Simulation summary

- the reaction Ru(PF2)(PF3)2* → Ru(PF2)(PF3)* + PF3* on Ru(0001): rev-vdW-DF2 (remark: an earlier saddle may be higher) breaking Ru-F bond distance at the TS 2.85 Å, abs(ν_imag) at the TS, rigid slab 84 cm⁻¹, net charge on the adsorbate at the saddle point (Bader partitioning) -0.27 e, zero-point vibrational energy correction to the forward reaction barrier -0.02 eV